DFT results

Task: estimate the HSE06 result for the neutral V$_{Al}$ defect (site 1 of 2) in GaAl$_3$N$_4$ (#115) (32-atom supercell, elemental reference states) (remark: doubtful: it includes the strain energy of another functional's geometry).
Answer: defect formation energy 10.17 eV

Q: What does PBEsol give for the neutral arsenic vacancy (site 2 of 5) in InGaAl₃As₅ (Cm) (supercell size: 30 atoms, reference: pure elements)?
A: The defect formation energy is 3.76 eV.

Q: What does MACE-MPA-0 (machine-learned potential) give for the neutral V$_{Fe}$ defect in MoFeRhNi (#119) (36-atom supercell, elemental reference states)?
A: The defect formation energy is 1.41 eV.

Q: What does r²SCAN+SOC give for the neutral V$_{Pd}$ defect (next to 8 Pd and 4 Sb) in Pd$_5$Cu$_2$Sb (#12) (32-atom supercell, elemental reference states) (remark: doubtful: it includes the strain energy of another functional's geometry)?
A: The defect formation energy is 0.55 eV.